Simulation summary

ordered Hf0.5Zr0.5O2 [Pc], La-Al pair (La_Hf–Al_Hf), polar orthorhombic phase, Hf and Zr in alternate (001) planes, charge -1, spin 1/2, about C1 symmetry, nucleus: Zr with 7 O at 2.02 to 2.28 Å, 2.28 Å from the atom with the most spin / DFT-HSE06 (remark: this charge is never the stable one; the isotropic part is numerically unsure by about 3 MHz; the isotropic part lacks core polarization) / isotropic component of the ⁹¹Zr hyperfine tensor 6.19 MHz
monoclinic ZrO2 [P2_1/c], Y-C pair (Y_Zr–C_O), charge +2, spin 1/2, on the O site with 3 Zr at a mean 2.09 Å, about C1 symmetry, nucleus: Zr with 6 O at 2.07 to 2.24 Å and 1 C at 2.31 Å, 2.31 Å from the atom with the most spin / r2SCAN on HSE06 geometries (remark: the isotropic part is numerically unsure by about 3 MHz; the isotropic part lacks core polarization; in a test radical the isotropic part was over 25% off the all-electron value) / isotropic component of the ⁹¹Zr hyperfine tensor -15.2 MHz
ZrSiO4 [I41/amd], vacancy of O, charge +1, spin 1/2, about Cs symmetry, nucleus: Zr with 8 O at 2.11 to 2.29 Å, 3.66 Å from the atom with the most spin / PBEsol on HSE06 geometries (remark: this charge is never the stable one; the isotropic part is numerically unsure by about 3 MHz; the isotropic part lacks core polarization) / isotropic component of the ⁹¹Zr hyperfine tensor -16.2 MHz